Relaxed structures from a DFT study of interstitial Mg in Zn4SeS3 (P-43m)

They can include metastable forms and reference structures, such as a clean host or a free molecule. Learned potentials proposed many of the starting structures, and made any amorphous part.

A periodic cell (MgS18Se6Zn24, charge +1, atomic moments summing to 0.6 μB), relaxed in r2SCAN with forces of up to 0.13 eV/Å left:
49
Lattice="-5.4591 -5.4591 5.4591 -5.4591 5.4591 5.4591 -5.4591 0 -10.9182" pbc="T T T"
Zn -6.9 1.329 -6.918
S -8.293 2.611 -5.57
S -8.235 -2.759 -5.5
Se -5.516 -0.044 -5.493
Zn -9.609 -4.043 -4.123
Zn -6.916 -1.432 -4.113
Zn -9.585 1.337 -4.102
Zn -4.076 1.298 -4.096
S -2.746 -0.054 -2.754
S -8.228 -0.042 -2.784
S -10.955 2.695 -2.783
S -10.97 -2.754 -2.741
S -5.423 2.614 -2.726
Zn -9.547 -1.431 -1.465
Zn -6.865 1.3 -1.456
Zn -12.381 1.404 -1.461
Zn -9.614 4.059 -1.471
Zn -7.021 -4.037 -1.355
Zn -4.076 -1.421 -1.407
Se -10.919 0.028 -0.1
S -8.127 2.791 -0.15
S -8.268 -2.73 0.011
Se -5.503 -0.062 -0.013
Zn -9.436 1.539 1.159
Mg -12.427 -1.492 1.333
Zn -6.89 -1.445 1.391
Zn -4.104 1.316 1.402
Zn -6.878 4.027 1.397
S -5.501 -2.765 2.707
S -2.758 -0.071 2.698
S -13.783 0.043 2.709
S -8.224 -0.005 2.699
Zn -10.761 0.083 2.749
S -10.938 2.714 2.684
S -5.498 2.683 2.685
Zn -6.861 -4.128 4.024
Zn -4.1 -1.437 4.027
Zn -4.111 4.017 4.005
Zn -6.872 1.387 4.061
Zn -9.468 -1.593 4.171
Se -5.509 -0.064 5.434
S -8.219 2.698 5.432
Se -5.481 5.4 5.428
S -8.165 -2.852 5.501
Se -10.936 -0.016 5.466
Zn -6.889 4.023 6.82
Zn -6.896 -1.425 6.87
Zn -9.524 1.4 6.864
S -8.232 -0.036 8.17
